Computed values

LDA gives Cu2SiSe3 (space group Imm2) a N(E) within ~0.2 eV of E$_F$ of 0.103 states/eV per atom.
BEEF-vdW predicts that VRuCo$_2$ (space group P4/mmm) has a N(E) within ~0.2 eV of E$_F$ of 1.059 states/eV per atom, an average v$_F$ of 3.118 10⁵ m/s, a shear modulus (VRH average) of 132.9 GPa, a Young's modulus (Voigt–Reuss–Hill average) of 338.1 GPa, an elastic constant C$_{11}$ of 351.0 GPa and an elastic constant C$_{12}$ of 213.2 GPa.
AM05 predicts that HfTi$_2$O (space group Cmmm) has a N(E) within ~0.2 eV of E$_F$ of 0.499 states/eV per atom and an average v$_F$ of 3.358 10⁵ m/s.
r²SCAN+rVV10 gives PtAgCu$_6$ (space group P4/mmm) a N(E) within ~0.2 eV of E$_F$ of 0.251 states/eV per atom.
TM gives La2Co2AlSi (space group P4mm) a N(E) within ~0.2 eV of E$_F$ of 0.563 states/eV per atom.
vdW-DF3-opt2 predicts that CaZrGa (space group P4/nmm) has a N(E) within ~0.2 eV of E$_F$ of 0.816 states/eV per atom.
rVV10 predicts that MoPt (space group Pmma) has a N(E) within ~0.2 eV of E$_F$ of 0.780 states/eV per atom and an average v$_F$ of 3.518 10⁵ m/s.
LDA predicts that IrIn$_6$ (space group P4/mmm) (remark: doubtful) has a N(E) within ~0.2 eV of E$_F$ of 0.436 states/eV per atom.
PBEsol predicts that Hf2CSn (space group R3m) has a N(E) within ~0.2 eV of E$_F$ of 0.358 states/eV per atom, an average v$_F$ of 6.081 10⁵ m/s, a direction-averaged Drude plasma frequency of 5.092 eV, an ab-plane unscreened plasma frequency of 5.790 eV, a Drude plasma frequency for light polarized along c of 3.274 eV and a direction-averaged ρλ of 14.01 10⁻¹⁶ Ω m².
HSE12s predicts that niobium(II) oxide (space group Pm$\bar{3}$m) (-0.5% uniaxial strain along [111]) has a N(E) within ~0.2 eV of E$_F$ of 0.216 states/eV per atom, a strain energy per atom of 0.364 meV atom⁻¹ and a uniaxial stress σ (positive in tension) of -1.865 GPa.
r²SCAN+SOC gives Co$_2$Sn$_3$Pb (space group Fmm2) (at 8 GPa) a N(E) within ~0.2 eV of E$_F$ of 0.444 states/eV per atom.
HSE06 predicts that HfZrC (space group P3m1) has a N(E) within ~0.2 eV of E$_F$ of 0.452 states/eV per atom and an average v$_F$ of 4.252 10⁵ m/s.
r²SCAN+rVV10 gives PdAuIn2 (space group P4/mmm) (at 15 GPa) a N(E) within ~0.2 eV of E$_F$ of 0.237 states/eV per atom and an average v$_F$ of 11.74 10⁵ m/s.
v2-sregTM predicts that A7 elemental antimony has a N(E) within ~0.2 eV of E$_F$ of 0.063 states/eV per atom.
HSE06 gives ZrNbAs (space group I4/mmm) (-0.8% biaxial strain in the (001) plane) a N(E) within ~0.2 eV of E$_F$ of 0.485 states/eV per atom and a mean biaxial stress (tension positive) of -2.663 GPa.
r2SCAN gives ZrTi$_3$N$_2$ (space group Amm2) a N(E) within ~0.2 eV of E$_F$ of 0.465 states/eV per atom.
PBEsol gives fluorite-type PtSn2 (space group Fm-3m) (+2.4% biaxial strain in the (110) plane, other dimensions held) a N(E) within ~0.2 eV of E$_F$ of 0.376 states/eV per atom, an average v$_F$ of 8.630 10⁵ m/s, a strain energy per atom of 18.11 meV atom⁻¹ and a mean biaxial stress (tension positive) of 5.093 GPa.
r2SCAN predicts that LuIr4Au (space group F-43m) (on the lattice of LuNi4Au) has a N(E) within ~0.2 eV of E$_F$ of 0.805 states/eV per atom.
WC gives Nb2Cr (space group I4/mcm) a N(E) within ~0.2 eV of E$_F$ of 1.314 states/eV per atom.
vdW-DF-C09 gives CaYNi$_2$As$_2$ (space group P$\bar{3}$m1) a N(E) within ~0.2 eV of E$_F$ of 0.473 states/eV per atom.
LDA gives SnPt$_3$Ge$_2$ (space group P6/mmm) (remark: doubtful) a N(E) within ~0.2 eV of E$_F$ of 0.659 states/eV per atom.
r²SCAN+rVV10 gives MoV$_2$S$_6$ (space group R$\bar{3}$) (on the lattice of MoSn2S6) a N(E) within ~0.2 eV of E$_F$ of 0.609 states/eV per atom, a spin polarization around the Fermi energy of 98.74 % and a largest on-site spin moment of 1.627 μB.
HISS predicts that RuPdAlGa (space group Pmmm) (on the lattice of RuPdZnGa) has a N(E) within ~0.2 eV of E$_F$ of 0.139 states/eV per atom.
PBEsol+SOC gives MnNiPdSe6 (space group P312) (remark: not the ground state) a N(E) within ~0.2 eV of E$_F$ of 0.422 states/eV per atom, a largest on-site spin moment of 2.877 μB and a magnitude of the largest atomic orbital magnetic moment of 0.034 μB.
PBEsol predicts that Mg$_2$HfZrAu$_4$ (space group P4/mmm) (on the lattice of Mg2HfZrRh4) has a N(E) within ~0.2 eV of E$_F$ of 0.420 states/eV per atom.
PBEsol predicts that CoPdSi$_2$ (space group Pmc2$_1$) (on the lattice of IrPdSi2) has a N(E) within ~0.2 eV of E$_F$ of 0.304 states/eV per atom.
TM predicts that Re$_2$S$_2$SeTe (space group P3m1) has a N(E) within ~0.2 eV of E$_F$ of 0.702 states/eV per atom.
PBEsol predicts that Sc2ZrZn6 (space group P6/mmm) has a N(E) within ~0.2 eV of E$_F$ of 0.747 states/eV per atom, a shear modulus (VRH average) of 62.41 GPa, a Young's modulus (Voigt–Reuss–Hill average) of 153.8 GPa, an elastic constant C$_{11}$ of 207.3 GPa, an elastic constant C$_{12}$ of 50.54 GPa and an elastic constant C$_{13}$ of 60.74 GPa.
LDA predicts that iridium monoboride (space group I4$_1$md) has a N(E) within ~0.2 eV of E$_F$ of 0.389 states/eV per atom and an average v$_F$ of 3.423 10⁵ m/s.
HSE06 gives Ta4GeSn3 (space group P-43m) (remark: doubtful) a N(E) within ~0.2 eV of E$_F$ of 0.551 states/eV per atom.
r²SCAN+rVV10 gives HfTiSe$_2$Te$_2$ (space group P3m1) (-2% biaxial strain in the (0001) plane) a N(E) within ~0.2 eV of E$_F$ of 0.290 states/eV per atom, a strain energy per atom of 7.195 meV atom⁻¹ and a mean biaxial stress (tension positive) of -2.157 GPa.
LAK gives iridium dioxide (space group P4$_2$/mnm) (-1.2% biaxial strain in the (110) plane) a N(E) within ~0.2 eV of E$_F$ of 0.471 states/eV per atom.